* vacancy on an O site in a stack of (010)-oriented monoclinic HfO$_2$ between W(110) electrodes, enriched by 5.6 O atoms per square nanometre, in monoclinic HfO$_2$, 4.6 Å from the outermost electrode layer at interface 2, site with 3 Hf nearest neighbours, areal density 9.4×10¹³ cm⁻²: HSE06 (remark: one site in one model; not checked against measurements) formation energy with E$_F$ at the electrode Fermi level, relative to O$_2$ molecules 6.11 eV, energy to transfer this site's O into an inner interstitial site of the electrode (negative if energetically favourable) 6.67 eV, energy to move O from this site to the nearer interface (negative if favorable) 2.45 eV
* InGaZnO$_4$ (amorphous, low density, 5.24 g/cm³), O atom (bonded to 1 In, 1 Ga and 2 Zn at 1.85 to 2.19 Å), no defects, quench #5: r²SCAN (remark: such values missed their lab check; a learned potential made the glass) ¹⁷O quadrupolar coupling constant C_Q -2.34 MHz, EFG asymmetry parameter η 0.45
* indium nitride (InN) [P6$_3$mc], I$_2$ stacking fault on (0001), ε$_⊥$ = −3% (tension positive), energies as enthalpies at the resulting constant normal stress: LDA on r2SCAN geometries (remark: not checked against measurements) planar fault energy 96.7 mJ/m²
* formation of MoO$_2$(HCl)NCl* from MoO$_2$(NH)Cl$_2$* on the Mo/N-terminated (001) surface of β-Mo$_2$N: r2SCAN+rVV10//rev-vdW-DF2 (remark: this method puts whole depositions too far uphill) reaction energy relative to isolated adsorbed species, without coadsorbate interactions 1.29 eV
* reaction hfac* → CF3C(O)CC(CF3)O* + H* on Al-terminated θ-CuAl2(001), hfac: hexafluoroacetylacetonate: optB88-vdW//rev-vdW-DF2 (remark: the same calculation in rev-vdW-DF2 missed its lab check; the surface itself rearranges; the saddle has no imaginary mode on a rigid slab; a much lower path may exist) activation energy (E$_a$) relative to the adsorbed reactant state 2.20 eV
* wurtzite AlN doped with 16.7% B on the cation sites, fully relaxed Al$_{40}$B$_8$N$_{48}$ supercell, one special quasi-random structure: HSE06 longitudinal wave velocity along the c axis at constant electric displacement 11.30 km/s
* gas-phase dissociative ionization e⁻ + YCl2(SMe) → YCl2 + SMe⁺ + 2 e⁻: PBE0-D3(BJ)//ωB97X-D3(BJ) (remark: not checked against measurements) 0 K thermochemical threshold energy 12.80 eV
* Si(111) covered by 1 ML H (one per top Si atom), etch step (*Si)GeHF2 → *SiH + GeF2(g) (GeF2 leaving), lateral cell area of 1.15 nm²: ωB97M-V//r2SCAN+rVV10 (remark: not checked against measurements) reaction energy with the adsorbed products as the final state 0.30 eV
* Hhfac adsorbed on Rh(211), Hhfac: hexafluoroacetylacetone (enol): rev-vdW-DF2 shortest O-Rh distance (adsorbate O, surface Rh) 2.10 Å, shortest C-Rh distance (adsorbate C, surface Rh) 2.12 Å, d$_{max}$(O-C) within the adsorbate 1.40 Å, longest C-C bond length in the adsorbate 1.53 Å, d$_{max}$(C-F) within the adsorbate 1.37 Å
* chlorinated m-HfO$_2$($\bar{1}$11) with 9.2 Cl/nm², reaction HfH3* + Cl* → Hf vacancy + HfH3Cl(g) at a top Hf atom (originally bonded to 4 O and 3 Cl), lateral cell area of 1.31 nm²: HSE06-D3(BJ)//r2SCAN+rVV10 (remark: not checked against measurements; includes the strain of a crowded layer; may include a rearrangement of the surface) desorption energy of the volatile etch product 5.84 eV
* intermetallic Zr$_4$Al$_3$ [P6/mmm], Zr on the Al site (Zr$_{\mathrm{Al}}$): r²SCAN defect relaxation volume (189-site supercell) 10.5 Å^3, minimum interatomic distance between the defect atom and Al 2.78 Å
* β-Ga2O3 (C2/m) with F on 1.67% of the O sites (9.5×10²⁰ cm⁻³), periodic array of neutral dopants, site beside 3 Ga (1 of them tetrahedral), at the undoped r2SCAN lattice, site symmetry m, no spin-orbit coupling: r²SCAN (remark: the same calculation in HSE06 missed its lab check; another form is close in energy, and other methods may prefer it) BM shift (undoped host, RBA, same electron density n) 1.048 eV, rigid-band electron optical effective mass of the undoped host at equal carrier density 0.426 m₀, bare plasma energy for the same number of electrons in the rigid bands of the undoped host 1.76 eV
* clean Ge(001)-(2×1) with a top layer of Bi, reaction 2 Bi (top layer) → Bi2(g) + a dimer vacancy (desorption of a group V dimer) at the two atoms of one dimer (bare Bi and bare Bi), 2.56 nm² slab cell: r2SCAN+rVV10 (remark: not checked against measurements; for the first to leave a perfect terrace) ΔE$_{rxn}$ (separated products) 4.36 eV
* dissociation of an isolated ReO$_3$H molecule into ReO$_2$H and O⁻ upon capture of a free electron: ωB97M-V//ωB97X-D3(BJ) (remark: not checked against measurements; a ground state's spin is unsure) 0 K thermochemical threshold energy 5.01 eV
* bare Mo(110), MoCl5 adsorbed on a full inhibitor layer of methanesulfonic acid (bound by MeSO3H → CH3SO3* + ½ H2; 5.9 per nm²), less one molecule per cell,, 1.54 nm² cell: r2SCAN+rVV10 (remark: the adsorbed precursor is ionized, so this holds only at about one per cell; the reference layer relaxed to a lower form) smallest separation between an Cl atom of the molecule and an H atom of an inhibitor 2.56 Å, z(Mo, precursor) − z(top heavy atom, undisturbed layer) 2.4 Å, net charge of the adsorbed molecule by Bader charge analysis -0.89 e
* clean Ge(100)-p(2×2) surface with asymmetric dimers, N atom (in C6H18HfN3; bonded to 2 C and Hf, and to Ge of the surface) of the adsorbed product of the step Hf(NMe2)4 → Hf(NMe2)3* + NMe2*, coverage 0.78 × 10¹⁴ cm⁻²: HSE06 ΔSCF on r2SCAN+rVV10 geometries (remark: not checked against measurements; the product may have lower forms) N 1s core-level shift with respect to N bound to 2 C and Hf in gas-phase Hf(NMe2)4 0.93 eV